| formula | space group | case | method | remark | result |
|---|---|---|---|---|---|
| FePt4Pd | P4/mmm | - | r²SCAN | doubtful | enthalpy of formation -0.17 eV atom⁻¹ |
| (1 0 0) tetragonal Al1 As3 B2 surface | I-4m2 | 8.9 Å thick film | LDA | doubtful: it includes the strain energy of another functional's geometry | surface energy per unit area 1.15 J/m² |
| cubic Cr1 Mo3 | Pm-3n | neutral missing chromium atom, in the molybdenum-rich limit, using a cell of 32 atoms | r2SCAN-L | doubtful: it includes the strain energy of another functional's geometry | formation energy E_f 3.10 eV |
| (1 0 0) orthorhombic Cd2 O1 Se1 surface | Cmc2_1 | 9.3 Å thick film | r2SCAN+D3(BJ)-ATM | - | ionization potential (IP) 5.70 eV |